Computed values

According to DFT-HSE06, the point defect Se(O) in WO3 (tungsten trioxide) (P2_1/c) (Wyckoff position 4e, coordinated by 2 W at 1.97 Å on average) (remark: this charge state isn't settled) has a nearest-neighbor Se-O distance (charge state +6) of 1.75 Å, a selenium displacement from the lattice site in the +6 charge state of 2.17 Å, a nearest-neighbor Se-O distance (charge state +4) of 1.80 Å, a selenium displacement from the lattice site in the +4 charge state of 1.68 Å, a nearest-neighbor Se-O distance (charge state +2) of 1.83 Å and a selenium displacement from the lattice site in the +2 charge state of 1.16 Å.